DFT results

HSE06 on r2SCAN geometries predicts that a Zn atom (neighbours O at 1.93, 1.93 and 2.08 Å; nearest metal Zn at 2.47 Å; 2.16 Å from the defect) with the most spin in its sphere at an O vacancy holding one H (charge 0; as H on metal; the missing O was bonded to 1 In and 3 Zn; nearest metals Zn at 1.7 Å, Zn at 2.0 Å, Zn at 2.2 Å, In at 2.7 Å and Zn at 3.2 Å) in a-In-Zn-O (cation ratio In:Zn = 1:5) (remark: not checked against measurements; a learned potential made the glass; the isotropic part lacks core polarization) has an isotropic part of the ⁶⁷Zn hyperfine interaction of 334 MHz, a smallest-magnitude principal value of the ⁶⁷Zn hyperfine tensor of 320 MHz, a principal value of A(⁶⁷Zn) with the second-largest magnitude of 321 MHz and a principal ⁶⁷Zn HFCC (largest in magnitude) of 360 MHz.
LAK on r2SCAN geometries predicts that a Zn atom (neighbours O at 1.91, 1.94, 2.02 and 2.12 Å; nearest metal Ga at 2.81 Å; 6.9 Å from the defect) at an O vacancy holding one H (charge 0; as H on metal; the missing O was bonded to 1 Ga and 2 Zn; nearest metals Ga at 1.7 Å, Zn at 2.8 Å, Zn at 2.8 Å, In at 3.0 Å and In at 3.6 Å) in InGaZnO4 (amorphous, low density, 4.75 g/cm³) (remark: not checked against measurements; a learned potential made the glass; the isotropic part lacks core polarization; this form is never the stable one in HSE06) has an isotropic part of the ⁶⁷Zn hyperfine interaction of 17.6 MHz, a smallest-magnitude principal value of the ⁶⁷Zn hyperfine tensor of 16.0 MHz, a principal value of A(⁶⁷Zn) with the second-largest magnitude of 16.9 MHz and a principal ⁶⁷Zn HFCC (largest in magnitude) of 19.8 MHz.
HSE06 on r2SCAN geometries predicts that a Zn atom (neighbours O at 1.91, 2.00 and 2.09 Å; nearest metal Zn at 2.61 Å; 2.27 Å from the defect) at an O vacancy holding one H (charge 0; as H on metal; the missing O was bonded to 1 Ga and 3 Zn; nearest metals Ga at 2.0 Å, Zn at 2.0 Å, Zn at 2.3 Å, Zn at 2.4 Å and Ga at 3.6 Å) in a-Ga-Zn-O (cation ratio Ga:Zn = 1:2) (remark: not checked against measurements; a learned potential made the glass; the isotropic part lacks core polarization; this form is never the stable one in HSE06) has an isotropic part of the ⁶⁷Zn hyperfine interaction of 332 MHz, a smallest-magnitude principal value of the ⁶⁷Zn hyperfine tensor of 319 MHz, a principal value of A(⁶⁷Zn) with the second-largest magnitude of 320 MHz and a principal ⁶⁷Zn HFCC (largest in magnitude) of 358 MHz.
r2SCAN meta-GGA gives a Zn atom (neighbours O at 1.96, 1.97, 1.97 and 1.98 Å; nearest metal Ga at 3.04 Å; 4.7 Å from the defect) at an O vacancy holding one H (charge 0; as H on metal; the missing O was bonded to 2 In and 2 Zn; nearest metals In at 1.9 Å, Zn at 2.2 Å, In at 2.3 Å, Zn at 2.3 Å and In at 3.3 Å) in amorphous multicomponent oxide with In, Ga and Zn cations in a mole ratio of 4:2:3 (remark: not checked against measurements; a learned potential made the glass; the isotropic part lacks core polarization; this form is never the stable one in HSE06) an isotropic part of the ⁶⁷Zn hyperfine interaction of 11.0 MHz, a smallest-magnitude principal value of the ⁶⁷Zn hyperfine tensor of 10.0 MHz, a principal value of A(⁶⁷Zn) with the second-largest magnitude of 10.7 MHz and a principal ⁶⁷Zn HFCC (largest in magnitude) of 12.3 MHz.
LAK on r2SCAN geometries gives a Zn atom (neighbours O at 1.87, 1.93 and 1.95 Å; nearest metal Zn at 2.69 Å; 4.74 Å from the defect) at an O vacancy holding one H (charge 0; as H on metal; the missing O was bonded to 1 In and 2 Zn; nearest metals Zn at 1.8 Å, Zn at 1.9 Å, In at 2.7 Å, Zn at 3.2 Å and Zn at 3.7 Å) in a-In-Zn-O (cation ratio In:Zn = 1:1) (remark: not checked against measurements; a learned potential made the glass; the isotropic part lacks core polarization; this form is never the stable one in HSE06) an isotropic part of the ⁶⁷Zn hyperfine interaction of -8.5 MHz, a smallest-magnitude principal value of the ⁶⁷Zn hyperfine tensor of 2.8 MHz, a principal value of A(⁶⁷Zn) with the second-largest magnitude of -13.9 MHz and a principal ⁶⁷Zn HFCC (largest in magnitude) of -14.3 MHz.
LAK on r2SCAN geometries gives a Zn atom (neighbours O at 1.96, 1.98, 2.01, 2.08 and 2.28 Å; nearest metal Ga at 2.86 Å; 4.99 Å from the defect) at an O vacancy holding one H (charge 0; as H on metal; the missing O was bonded to 1 In, 1 Ga and 1 Zn; nearest metals Ga at 2.1 Å, Zn at 2.2 Å, In at 2.2 Å, Zn at 3.3 Å and Zn at 3.5 Å) in amorphous multicomponent oxide with In, Ga and Zn cations in a mole ratio of 1:3:6 (remark: not checked against measurements; a learned potential made the glass; it may ionize in a larger cell; the isotropic part lacks core polarization; this form is never the stable one in HSE06) an isotropic part of the ⁶⁷Zn hyperfine interaction of 30.5 MHz, a smallest-magnitude principal value of the ⁶⁷Zn hyperfine tensor of 29.7 MHz, a principal value of A(⁶⁷Zn) with the second-largest magnitude of 30.0 MHz and a principal ⁶⁷Zn HFCC (largest in magnitude) of 31.7 MHz.
LAK on r2SCAN geometries predicts that a Zn atom (neighbours O at 1.90, 1.92 and 2.05 Å; nearest metal Zn at 2.88 Å; 2.09 Å from the defect) at an O vacancy with one H 4.0 Å away (charge 0; as H on metal; the missing O was bonded to 2 In and 2 Zn; the metals nearest to the vacant site are Ga at 1.8 Å, In at 2.0 Å, Zn at 2.1 Å, Zn at 2.8 Å and Zn at 3.3 Å) in amorphous In-Ga-Zn oxide (In:Ga:Zn = 1:1:2) (remark: not checked against measurements; a learned potential made the glass; the isotropic part lacks core polarization; this form is never the stable one in HSE06) has an isotropic part of the ⁶⁷Zn hyperfine interaction of 19.3 MHz, a smallest-magnitude principal value of the ⁶⁷Zn hyperfine tensor of 10.9 MHz, a principal value of A(⁶⁷Zn) with the second-largest magnitude of 15.9 MHz and a principal ⁶⁷Zn HFCC (largest in magnitude) of 31.1 MHz.